First-principles data

HSE06 predicts that fluorine in an interstitial position in InGaZnO4 (P2/m, no. 10) (Ga and Zn ordered in rows, charge 0, spin 1/2, about Cs symmetry, nucleus: In with 6 O at 2.16 to 2.25 Å, 5.15 Å from the atom with the most spin) has a quadrupole coupling eQVzz/h of ¹¹⁵In of 207 MHz, a field-gradient asymmetry η of 0.49, a net spin on the atom (in its Voronoi cell) of -0.001 electrons and a net p spin on the atom (in its PAW sphere) of -0.001 electrons.
BEEF-vdW on rescaled rev-vdW-DF2 geometries gives substitutional Ti on one Si site 3.2 Å below the Si-terminated Mo3Si(110) surface (remark: the same calculation in rev-vdW-DF2 missed its lab check on pure metals) a substitution energy (Ti taken from solid Ti, Si returned to solid Si) of 1.07 eV.
transition-state theory on rev-vdW-DF2//r²SCAN+rVV10 predicts that the reaction [C4H10O3P]H* + Ru(EtCp)2 → [C4H10O3P]Ru(EtCp)* + EtCpH (Ru(EtCp)2 = bis(ethylcyclopentadienyl)ruthenium) at a full inhibitor layer of butylphosphonic acid (bound by BuPO3H2 → PC4H10O3* + ½ H2; 5.7 per nm²), less one molecule per cell, on clean ruthenium (0001) surface (1.57 nm² cell, gas at 10 Pa) (remark: not checked against measurements; from a constrained structure, not a true saddle; the reference layer relaxed to a lower form; with estimated vibrations) has a log10 of the rate constant of the reaction from the adsorbed state in s⁻¹ (250 °C) of -24.2.
r2SCAN gives the 12 O atoms (those within 4 Å of the defect) at an O vacancy holding one H (charge +1; as H on metal; the missing O was bonded to 1 In, 1 Ga and 1 Zn; nearest metals Ga at 2.0 Å, Zn at 2.3 Å, In at 2.7 Å, Zn at 3.3 Å and Zn at 3.5 Å) in amorphous mixed oxide of indium, gallium and zinc in the atomic proportions 1:3:6 (remark: not checked against measurements; a learned potential made the glass; includes a lasting rearrangement of the glass; without the cell's charged background, about 0.2 eV higher per unit of positive charge) a mean initial-state O 1s binding-energy shift (relative to the same atoms without the defect) of 0.13 eV.
LDA gives a 2D In2S3 monolayer of the α-In2Se3 structure type (at -4% biaxial strain, in a form with sixfold metals and the middle anion moved towards a lower metal, on the polar form's lattice) (remark: not checked against measurements) an energy relative to the polar form of -161.58 meV per 5-atom cell.
transition-state theory on r²SCAN+rVV10 predicts that one H2 molecule in ZrO2 in non-crystalline form (at one cell's bottleneck, centred 1.32 Å from the nearest atom of the undisturbed glass, closest contact H to O 1.65 Å) (remark: not checked against measurements; a learned potential made the glass; bonds of the glass change; for the intact gas, which may also react with the glass; the gas reacts beyond the saddle; a lower path may be missing; uncertain by an order of magnitude or more; a real film may be far more permeable) has a log10 of the permeability in mol/(m s Pa) (that cell's, dilute gas, 25 °C) of -53.9, a log10 of the permeability in mol/(m s Pa) (that cell's, dilute gas, 200 °C) of -39.0 and a log10 of the permeability in mol/(m s Pa) (that cell's, dilute gas, 400 °C) of -31.4.
transition-state theory on RPBE//r²SCAN+rVV10 predicts that the reaction O-H* + O-AlCl2* → (O)2AlCl* + HCl (later ligand exchange; following O-H* + AlCl3 → O-AlCl2* + HCl; the grafted Al is bonded to one O and one OH of the surface) on amorphous SiO2 with 4.1 OH/nm² (1.45 nm² cell) (remark: r2SCAN+rVV10 missed its lab check on barriers; one patch of a glass that a learned potential made; the products lie above the transition state) has a log10 of the rate constant of crossing the barrier in s⁻¹ (100 °C) of -2.5, a log10 of the rate constant of crossing the barrier in s⁻¹ (200 °C) of 0.8, a log10 of the rate constant of crossing the barrier in s⁻¹ (300 °C) of 3.0 and a log10 of the rate constant of crossing the barrier in s⁻¹ (400 °C) of 4.6.
r²SCAN+rVV10 gives one Na atom on free-standing monolayer h-BN with a single N vacancy (where it lands from above, in a periodic sheet of 71 atoms) a highest filled level relative to the vacuum (on the atom's side) of -3.19 eV and a lowest empty level relative to the vacuum (on the atom's side) of -1.45 eV.
r²SCAN+rVV10 predicts that the reaction H(g) + SiH3* → SiH2* + H2(g) (abstraction by a radical) at a surface Si atom on otherwise H-covered 4H-SiC(11-20) (a neighbouring C bears H, 1.07 nm² cell) has a zero-point correction to the reaction energy (from the separated reactants to the separated products) of 0.02 eV.
LDA gives the polar Pca2₁ phase of HfO2 with 3.12 cat.% Ba and compensating vacancies on 1.56% of O sites (clamped to the polar phase's (111) plane at -1% biaxial strain, in its own lowest orientation, one quasi-random Hf31BaO63 cell) (remark: not checked against measurements) a calculated band gap (counting any defect levels) of 3.9 eV.
r²SCAN + Kubo-Greenwood on PBEsol geometries gives randomly distributed N vacancies in TaN (Fm-3m, no. 225) (12.0 per 100 lattice sites, or 24% of the N sites, atoms at rest, averaged over directions) (remark: not checked against measurements; the perfect host distorts too; part may come from the host's own distortion) a residual resistivity of 162 μΩ cm and a residual resistivity per defect concentration of 13 μΩ cm per % of sites.
scalar-relativistic r²SCAN predicts that a pair of neutral As and Cd atoms in vacuum (lowest electronic state found, head-on collision, by centre-of-mass energy) (remark: not checked against measurements) has a distance of closest approach (at 1 eV) of 2.093 Å, a distance of closest approach (at 3 eV) of 1.896 Å, a distance of closest approach (at 10 eV) of 1.646 Å, a distance of closest approach (at 30 eV) of 1.394 Å, a distance of closest approach (at 100 eV) of 1.124 Å and a distance of closest approach (at 300 eV) of 0.893 Å.
RPBE//rev-vdW-DF2 predicts that the reaction Ti(CH3C(CH3)O)* → Ti* + CH3C(CH3)O* on Si-terminated C54-TiSi2(111) (remark: the barrier may be too low, as DFT didn't follow the whole path) has an activation barrier from the adsorbed reactant of 1.60 eV.
ωB97M-V//r²SCAN+rVV10 predicts that the reaction Ru(chd)(CO)3 → RuC9H8O3(NH2)* (in which the surface's Si-N bond parts, with what it took from the surface in brackets; Ru(chd)(CO)3 = tricarbonyl(1,3-cyclohexadiene)ruthenium) on a-Si3N4 surface bearing 4.3 NH2 groups and 4.3 NH groups per nm² (1.16 nm² cell) (remark: r2SCAN+rVV10 missed its lab check on barriers; its edge-sharing tetrahedra may be unusually reactive; one patch of a glass that a learned potential made; the slab has a lower form) has an activation barrier (from the adsorbed state) of 1.84 eV and a transition-state energy (relative to the separated reactants) of 0.97 eV.
HSE06 (partly with r²SCAN force constants) + T-matrix and Boltzmann transport predicts that silver replacing gallium in wurtzite GaN (P63mc, no. 186) (charge -2, no free-carrier scattering, 1e20 defects/cm³, averaged over directions) (remark: the same calculation in r2SCAN missed its lab check on dopants that give free carriers; the defect's scattering is probably a little low) has a lattice thermal conductivity at 300 K (free paths limited by boundaries to 20 nm) of 15.6 W/(m K), a lattice thermal conductivity at 300 K (free paths limited by boundaries to 100 nm) of 31.9 W/(m K) and a lattice thermal conductivity at 300 K (free paths limited by boundaries to 1000 nm) of 53.5 W/(m K).
r2SCAN predicts that a Ga atom (bonded to 4 O; 2.87 Å from the defect) at interstitial H (charge -1; as H on metal; nearest metals Zn at 1.8 Å, In at 1.9 Å, Ga at 2.9 Å, Zn at 3.1 Å and In at 3.1 Å) in amorphous mixed oxide of indium, gallium and zinc in the atomic proportions 3:2:1 (remark: not checked against measurements; a learned potential made the glass; usually not the lowest form at this charge; without the cell's charged background, about 0.2 eV higher per unit of positive charge; with the core hole its sign may differ) has an initial-state Ga 1s binding-energy shift (relative to its element's mean in the defect-free film) of 0.41 eV and an initial-state Ga 1s binding-energy shift (relative to the same atom without the defect) of 0.07 eV.